Computed values

vacuum-separated HfO2 (100) slab containing 5 cation planes and constructed from the antipolar orthorhombic structure (space group Pbca), indexed with a = 10.0 Å, b = 5.2 Å, c = 5.0 Å, no adsorbates / r²SCAN+rVV10 (remark: the same calculation in HSE06 missed its lab check; the k-mesh can miss a band edge) / bulk-referenced ionization potential on the side with the higher vacuum level: 7.98 eV / ionisation energy from the bulk band edge (face with the lower vacuum level): 7.73 eV
free-standing (111) slab of monoclinic (P21/c) ZrO2 with 5 cation layers, εxx = εyy = -3%, clean slab / r²SCAN+rVV10 (remark: not checked against measurements; the k-mesh can miss a band edge) / mean IE of the two faces: 7.33 eV / mean electron affinity of the two faces: 3.01 eV / calculated energy gap (counting any surface states): 4.32 eV
free-standing (101) slab of polar orthorhombic (Pca21) Hf0.5Zr0.5O2 with 8 cation layers, c-axis polarization, plane-by-plane Hf/Zr alternation, top and bottom each with 1 × (2 F in place of one O) per 37 Å² cell / r²SCAN+rVV10 (remark: the same calculation in HSE06 missed its lab check; it may have no barrier to the lower form; only metastable; the k-mesh can miss a band edge) / IE from the bulk valence band edge (P⁺ face): 7.50 eV / ionisation energy from the bulk band edge (polarisation's negative face): 9.36 eV